Ge2S2Se8Sn3 (Cm, no. 8), two-dimensional crystal, 2-layer slab
functional: sX-LDA
calculated electronic band gap: 0.68 eV

Ag12InSn3 (P4/mmm, no. 123), V_{Ag}× defect (site 4 of 5), vs. pure elements, 32 atoms/cell
functional: DFT (LDA)
remark: doubtful: it includes the strain energy of another functional's geometry
E_f: 0.77 eV